Task: estimate the PBEsol ΔSCF on r2SCAN+rVV10 geometries result for SiO₂(101) (α-cristobalite, 4.9 Cl nm⁻²) (remark: its lab check passed, but had no case like this).
Answer: core-level Si 2p3/2 binding energy (interior line, about 5 Å deep, from the vacuum level, calibrated to one measured line) 108.77 eV and core-level O 1s binding energy (interior line, about 5 Å deep, from the vacuum level, calibrated to one measured line) 538.41 eV

Task: estimate the r2SCAN with semicore states result for an O atom (bonded to 2 Ga and 1 Zn at 1.83 to 1.94 Å) in amorphous InGaZnO4 of low density (4.75 g/cm³) (defect-free, quenched sample 7) (remark: such values missed their lab check; a learned potential made the glass).
Answer: quadrupole coupling C_Q of ¹⁷O 5.70 MHz

Task: estimate the rev-vdW-DF2 result for the reaction Ru(CH2CHCH2)* + O* → Ru(CH2CCH2)* + OH* on Ru(0001).
Answer: C-H distance in the transition state (breaking bond) 1.40 Å, H-O distance in the transition state (forming bond) 1.26 Å, magnitude of the transition state's imaginary frequency (rigid slab) 1479 cm-1, net Bader charge on the adsorbate in the transition state -0.92 e and zero-point correction to the forward barrier -0.22 eV

Q: What does ωB97M-V/SMD//B3LYP-D4 with no outer waters give for the displacement of 3 H₂O from [Cu(H₂O)₆]²⁺(aq) by C₃H₂O₄²⁻(aq) to form [Cu(C₃H₂O₄)(H₂O)₃](aq) (ligand, in any protonation state: malonate) (remark: this method missed its lab check; the method's mean absolute error on like measurements is 8.1 log units)?
A: The log10 of the binding constant at 25 °C is 18.6 and the standard Gibbs energy of reaction at 25 °C is -106.1 kJ/mol.

Q: What does r²SCAN give for a free-standing 0.47 nm thick (110) film of Nb (space group Im-3m) (2 atomic layers)?
A: The relaxed interlayer spacing (layers 1 and 2 from the top) is 2.136 Å.

Q: What does r2SCAN+rVV10 give for tetrakis(dimethylamido)hafnium adsorbed on Si0.5Ge0.5(100)-(2×1), with one H on each dimer atom (1.22 nm² cell) (remark: not checked against measurements; one random arrangement of the alloy)?
A: The molecular adsorption energy (negative if bound) is -0.69 eV.

Q: What does a collision-limit estimate on ωB97M-V//PBE0-D3(BJ) give for the gas-phase reaction TaF3Cl2 → TaF2Cl2 + F (remark: not checked against measurements)?
A: The log10 of an upper bound on the high-pressure rate constant in s⁻¹ (200 °C) is -42.4, the log10 of an upper bound on the high-pressure rate constant in s⁻¹ (300 °C) is -32.0 and the log10 of an upper bound on the high-pressure rate constant in s⁻¹ (400 °C) is -24.6.

Task: estimate the RPBE result for the point defect S_{W} in bcc W (remark: the same calculation in PBEsol missed its lab check).
Answer: relaxation volume -0.9 Å³, slope of the formation energy with tensile biaxial strain in the (110) plane (minimum over orientations) 18 meV/%, slope of the formation energy with tensile biaxial strain in the (110) plane (maximum over orientations) 24 meV/%, slope of the formation energy with tensile strain under uniaxial stress along [100] (minimum over orientations) 5 meV/% and slope of the formation energy with tensile strain under uniaxial stress along [100] (maximum over orientations) 13 meV/%

Task: estimate the PBEsol ΔSCF on r2SCAN+rVV10 geometries result for a surface O atom (bonded to 2 H and Hf; donating an H bond to O; 0.1 Å above the adsorbate-free surface's top heavy atom) beside reacted HCl (split into Cl (on Hf) and H (on O)) on hydroxylated (1̄11) surface of monoclinic HfO₂ with 2.3 terminal and 2.3 bridging OH groups per nm² (surface coverage 0.76 nm⁻²) (remark: its lab check passed, but had no case like this; other products may be lower).
Answer: core-level O 1s binding energy (from the vacuum level of the adsorbate-free surface, calibrated to one measured line) 538.64 eV and core-level O 1s binding-energy shift (relative to the substrate's own line) 3.30 eV

Q: What does HSE06 on r2SCAN+rVV10 geometries give for monoclinic (P21/c) HfO2 with Y on 12.5% of the cation sites and compensating vacancies on 3.12% of the O sites, with the dopants filling adjacent cation planes in turn, normal to the polar phase's a axis (variable-cell relaxation to zero stress, Hf₂₈Y₄O₆₂ supercell) (remark: not checked against measurements)?
A: The highest filled level relative to the polar Pca21 phase's (aligned at the anions) is -0.05 eV and the lowest empty level relative to the polar Pca21 phase's (aligned at the anions) is -0.36 eV.

Q: What does r2SCAN+rVV10 give for a top Ti atom (originally bonded to 5 O) carrying 1 acac (the surface has 1 H on its O atoms) on bare rutile-phase TiO₂(110) slab (A = 1.15 nm² per surface cell) (remark: sensitive to the slab's thickness)?
A: The Bader charge of the Ti atom is 2.38 e, the total Bader charge of the ligands is -0.53 e, the outward displacement of the Ti atom is 0.24 Å, the length of the Ti atom's shortest bond to the surface is 1.93 Å and the number of the Ti atom's remaining bonds to the surface is 5.

Task: estimate the HSE result for orthorhombic BiReO₄ (space group Cmcm) (crystal structure from r2SCAN, cell edges a, c, b in order of increasing length).
Answer: product ρλ of resistivity and mean free path (constant mean free path, along a) 13.7 ×10⁻¹⁶ Ω m², product ρλ of resistivity and mean free path (constant mean free path, along b) 1010 ×10⁻¹⁶ Ω m², product ρλ of resistivity and mean free path (constant mean free path, along c) 19.1 ×10⁻¹⁶ Ω m² and product ρλ of resistivity and mean free path (constant mean free path, from the conductivity's mean over directions) 23.7 ×10⁻¹⁶ Ω m²

Task: estimate the PBEsol + Landauer transport result for Cu substituting for Sc at the Σ5 (210)[001] symmetric tilt grain boundary in L12 Al3Sc (0.89 solute atoms per nm²) (remark: the same calculation in r2SCAN missed its lab check on pure metals' clean boundaries; may not be converged).
Answer: specific resistance added to the clean boundary's 0.19 fΩ m², specific resistance 1.67 fΩ m², mean electron reflection probability 49.1 % and Landauer conductance per area 0.2944 ×10¹⁵ S/m²

Task: estimate the rev-vdW-DF2 result for Al substituting for one Si atom at a depth of 1.5 Å in Si-terminated CoSi₂(111).
Answer: height of Al above the clean surface's top atoms -1.45 Å, displacement of Al from the lattice site 0.02 Å, distance from Al to the nearest Co 2.36 Å, distance from Al to the nearest Si 2.63 Å, Bader charge of Al 1.97 e and largest displacement of a host atom 0.07 Å

Task: estimate the r²SCAN result for Ga on Al's site next to a vacancy of O in alpha-Al2O3 (space group R-3c) (charge 0, atom: Ga with 4 O at 1.96 to 2.23 Å, part of the defect).
Answer: Bader charge of Ga (ground state) 0.70 e

Task: estimate the optB88-vdW//rev-vdW-DF2 result for Ir(111) with adsorbed CH₃F (remark: the same calculation in rev-vdW-DF2 missed its lab check).
Answer: adsorption energy (negative if bound) -0.28 eV and formation energy (against CH4(g), HF(g) and H2(g)) 0.79 eV

Task: estimate the PBEsol ΔSCF on r2SCAN+rVV10 geometries result for a Xe atom (no bond to the surface) of reacted XeF2 (split into Xe (with no bond to the surface) and 2 × F (on Si)) on Si(100)-(2×1), with one Cl on each dimer atom (coverage 0.85 per nm²) (remark: not checked against measurements; other products may be lower).
Answer: core-level Xe 3d5/2 binding-energy shift (relative to Xe bonded to 2 F in gaseous XeF2) -4.03 eV

Q: What does LAK on r2SCAN geometries give for a Zn atom (neighbours O at 1.94, 1.94, 2.07 and 2.20 Å; nearest metal Ga at 3.12 Å; 2.19 Å from the defect) at an O vacancy (charge +1; the missing O was bonded to 3 Ga and 1 Zn; nearest metals Ga at 1.6 Å, Zn at 2.2 Å, Ga at 2.5 Å, Ga at 2.5 Å and Ga at 3.2 Å) in a-GaZnO (Ga:Zn = 5:1) (remark: not checked against measurements; a learned potential made the glass; the isotropic part lacks core polarization; this form is never the stable one in HSE06)?
A: The isotropic ⁶⁷Zn hyperfine coupling is 2.8 MHz, the principal ⁶⁷Zn hyperfine value (smallest in size) is 0.7 MHz, the principal ⁶⁷Zn hyperfine value (middle in size) is 2.1 MHz and the principal ⁶⁷Zn hyperfine value (largest in size) is 5.6 MHz.

Task: estimate the GGA-PBEsol result for the bcc-Mo asymmetric 52.2° Σ75 (3 4̄ 0)/(2 1̄1 10) grain boundary with N impurities (lowest-energy structure located, 1.34 solutes per nm²) (remark: not checked against measurements).
Answer: segregation energy from its most stable site in bulk Mo (negative if bound) (mean per solute atom) -2.11 eV

Task: estimate the r2SCAN+rVV10 result for P21/c ZrO₂ with 3.12% of the cations replaced by Ca, charge-balanced by O vacancies at 1.56% site concentration (σ = 0, single SQS configuration, Zr₃₁CaO₆₃) (remark: not checked against measurements).
Answer: shortest edge of the pseudocubic cell 5.143 Å, middle edge of the pseudocubic cell 5.229 Å and longest edge of the pseudocubic cell 5.310 Å

Task: estimate the harmonic transition-state theory on rev-vdW-DF2 result for the reaction CCHCHCHC* → CHCHCHC* + C* on Rh(111) precovered with 6.0 O per nm² (1.01 nm² cell) (remark: this method missed its lab check on clean surfaces' barriers).
Answer: log10 of the forward rate constant in s⁻¹ (200 °C) -6.1, log10 of the forward rate constant in s⁻¹ (300 °C) -2.8, log10 of the forward rate constant in s⁻¹ (400 °C) -0.6 and log10 of the backward rate constant in s⁻¹ (300 °C, per site at unit coverages) 6.0

Q: What does LAK on r2SCAN geometries give for an O atom (bonded to 1 In and 3 Zn at 1.94 to 2.17 Å) in a-InZnO (In:Zn = 1:2) (melt-quench model no. 2, without defects) (remark: such values missed their lab check; a learned potential made the glass)?
A: The quadrupole coupling C_Q of ¹⁷O is 1.39 MHz.

Q: What does harmonic transition-state theory on RPBE//rev-vdW-DF2 give for MoO₂I₂* → MoO₂I* + I* on the Si-terminated (101̄1) surface of hexagonal MoSi₂ (remark: it probably has a faster way to split)?
A: The log10 of the forward rate constant in s⁻¹ (200 °C) is 12.4, the log10 of the forward rate constant in s⁻¹ (300 °C) is 12.4, the log10 of the forward rate constant in s⁻¹ (400 °C) is 12.4 and the log10 of the reaction probability per collision from the gas (300 °C) is 0.0.

Task: estimate the HSE06 ΔSCF result for the mean line of the regular Si atoms inside the amorphous SiO2 on the channel's upper face in a stack of film of HfO₂ on nitrided-SiO₂/Si(001) (remark: one small model of the interface; includes this model's interface dipole).
Answer: core-level Si 2p binding energy (from the valence band maximum of Si, calibrated to one measured line) 102.78 eV